* Ti substituting for Al at the Σ5 (210)[001] symmetric tilt grain boundary in L12 Al3Sc, 0.89 solute atoms per nm²: r²SCAN (remark: not checked against measurements) most-stable-site segregation energy, bulk Al3Sc same-site reference, negative when bound -0.51 eV